Calculations on the Gd(Li) defect in rhombohedral lithium metaniobate (space group #161) with r2SCAN yield a unpaired electrons outside 4f shells (charge +2) of 0.0 and a unpaired electrons outside 4f shells (charge +1) of 1.